DFT results

Calculations on KO4I (space group I41/a) with HSE06@PBE yield a theoretical band gap of 4.4 eV. With DFT (PBE), we obtain for GeSi2O6 (space group C222) (+2% uniaxial strain along [100], other dimensions held) a theoretical band gap of 4.2 eV. With DFT (PBEsol), we obtain for hexagonal Al3Ta3As8 (space group P-6) (fixed Al3V3As8 cell) a theoretical band gap of 0.0 eV. With DFT (PBE), we obtain for NaI (space group Fm-3m) a theoretical band gap of 3.6 eV. Experimentally, NaI (Fm-3m) has a band gap of 5.8 eV. Calculations on rhombohedral Li3BiSe3 (space group R3c) with PBE0 yield a theoretical band gap of 3.6 eV. With r2SCAN meta-GGA, we obtain for a 2D sheet of PtPdS4 a theoretical band gap of 1.3 eV. Calculations on beta-silicon nitride with DFT (PBE) yield a theoretical band gap of 4.1 eV. Experiment gives Si3N4 (amorphous) a band gap of 5.0 eV (298 K). Calculations on tetragonal LaLuAl2O6 (space group I-42m) (under biaxial strain of +2% in the (001) plane) with HSE06@PBE yield a theoretical band gap of 5.8 eV.